Computed values

Compound	System	Functional	Net spin on the atom (in its Voronoi cell) [electrons]	Net s spin on the atom (in its PAW sphere) [electrons]	Net p spin on the atom (in its PAW sphere) [electrons]
Si-I	Zr_i, charge +1, spin 3/2, about Td symmetry, nucleus: Si with 4 Si at 2.35 to 2.36 Å, 8.06 Å from the atom with the most spin, mean of 24 alike	HSE06	0.004	0.001	0.001